Simulation summary

the gas-phase reaction Sc(Me-amd)3 → Sc(CH3NC(CH2)NCH3)(Me-amd) + HMe-amd (HMe-amd: N,N'-dimethylacetamidine, Me-amd: N,N'-dimethylacetamidinate) was studied in transition-state theory on ωB97M(2)//PBE0-D3(BJ) with Lindemann falloff (remark: the same calculation in ωB97M-V missed its lab check on main-group rates; the saddle lies below the separated products), where its log10 of an upper bound on the rate constant in s⁻¹ (300 °C, in 100 Pa of N2) equals -6.8.

Within a collision-limit estimate on ωB97M(2)//PBE0-D3(BJ) with Lindemann falloff, the gas-phase reaction Sc(Me-amd)3 → Sc(Me-amd)2 + Me-amd (Me-amd: N,N'-dimethylacetamidinate) (remark: not checked against measurements) is found to have a log10 of an upper bound on the rate constant in s⁻¹ (300 °C, in 100 Pa of N2) of -22.1.

Within a collision-limit estimate on PBE0-D3(BJ) with Lindemann falloff, the gas-phase reaction CH2CHNCCH2 → CH2CN + CH2CH (remark: not checked against measurements) is found to have a log10 of an upper bound on the rate constant in s⁻¹ (300 °C, in 100 Pa of N2) of -7.7.

the gas-phase reaction CoH(PF3)4 → CoH(PF3)3 + PF3 was studied in a collision-limit estimate on ωB97M(2)//PBE0-D3(BJ) with Lindemann falloff (remark: not checked against measurements), where its log10 of an upper bound on the rate constant in s⁻¹ (300 °C, in 100 Pa of N2) equals -1.4.